Calculated properties

Within RPBE//rev-vdW-DF2, the reaction Ru(hfac)* + O* → Ru* + CF3C(O)2CHC(CF3)O* on Ru(0001) (hfac: hexafluoroacetylacetonate) (remark: the saddle is only one stage's, and another may be higher; a lower path, on which other bonds change too, may exist; the barrier may be far too high, as the path may not begin at the reactant's lowest pose; DFT didn't follow the whole path) is found to have an energy barrier measured from the isolated adsorbed reactants of 1.68 eV.